{"compound": "Sn2Cu", "space_group": "Fm-3m, cubic", "method": "r2SCAN", "bulk modulus [GPa]": 72}
{"compound": "YIrCu", "space_group": "Pnma", "system": "(112) surface", "method": "r²SCAN+rVV10", "surface energy [J/m2]": 1.77}
{"compound": "W3V3B8", "space_group": "Pmm2, orthorhombic", "method": "r2SCAN", "flatness of the equilibrium shape": 1.063, "mean surface energy of the equilibrium shape [J/m²]": 2.65, "formation energy of a 5 nm particle [eV per atom]": -0.420, "sphericity of the equilibrium shape": 0.89}
{"compound": "Ag2GeS3", "space_group": "Cmc21, orthorhombic", "system": "Ga on the Ge site", "method": "the study of a defect (r²SCAN, against HSE06's band edges)", "defect's formation energy in mid-gap, under the growth that favours it [eV]": 0.33}
{"compound": "PdLaNaO3", "space_group": "C2/m, monoclinic", "system": "neutral O-site vacancy, O-rich conditions", "method": "r2SCAN", "formation energy [eV]": 2.91}
{"compound": "Sn4TiO10", "space_group": "P-1, triclinic", "system": "interstitial F atom", "method": "the study of a defect in HSE06 (with r²SCAN's lattice and size correction)", "defect's donor level by HSE06, below the conduction-band bottom [eV]": 1.55, "defect's acceptor level by HSE06, above the valence-band top [eV]": 2.16, "defect's deepest level by HSE06, from the nearer band edge [eV]": 1.55}
{"compound": "FeMnAs", "space_group": "P-62m, hexagonal", "method": "r2SCAN", "surface energy of the lowest termination of the easiest face [J/m²]": 0.89}
{"compound": "CoMgSi2 (170)", "space_group": "Cmcm, orthorhombic", "system": "treated as non-magnetic", "method": "r2SCAN", "surface energy [J/m2]": 1.45}
{"compound": "Al2TeSe2", "space_group": "I41md, tetragonal", "method": "HSE06", "calculated least direct gap [eV]": 3.45}
{"compound": "ThRu3B2", "space_group": "P6/mmm", "method": "r2SCAN", "formation energy [eV/atom]": -0.55}
{"compound": "ordered CdTe0.25Se0.75", "space_group": "P-43m, cubic", "method": "DD-r²SCANH with spin-orbit coupling", "calculated band gap [eV]": 1.55}
{"compound": "InY2N", "space_group": "P63/mmc, hexagonal", "method": "r2SCAN", "volume [Å³/atom]": 21.2}